Calculated properties

Calculations on the reaction O-H* + O-SnMe(NMe2)2* → (O)2SnMe(NMe2)* + HNMe2 (later ligand exchange; following O-H* + SnMe(NMe2)3 → O-SnMe(NMe2)2* + HNMe2; the grafted Sn is bonded to one O of the surface) on amorphous SiO2 with 4.1 OH per nm² (1.45 nm² cell) with transition-state theory on HSE06-D3(BJ)//r2SCAN+rVV10 with a ωB97M-V cluster correction (remark: r2SCAN+rVV10 missed its lab check on barriers; a higher saddle may lie on the way; one patch of a glass that a learned potential made; the products lie above the transition state) yield a log_10 of the elementary rate constant k in s⁻¹ for passage over the barrier at T = 100 °C of 5.5, a log_10 of the elementary rate constant k in s⁻¹ for passage over the barrier at T = 200 °C of 6.9, a log_10 of the elementary rate constant k in s⁻¹ for passage over the barrier at T = 300 °C of 7.8 and a log_10 of the elementary rate constant k in s⁻¹ for passage over the barrier at T = 400 °C of 8.4.